Simulation summary

Bi4 Hg1 La2 (I4̄m2), no spin by r2SCAN => K_0 52 GPa